First-principles data

With PW6B95-D3(BJ)//ωB97X-D3(BJ), we obtain for SiH<sub>2</sub>I<sub>2</sub> + SiH<sub>4</sub> → SiH<sub>3</sub>SiHI<sub>2</sub> + H<sub>2</sub> (silylation, gas phase) (remark: not checked against measurements) a reaction enthalpy at 298 K of 0.6 kJ/mol.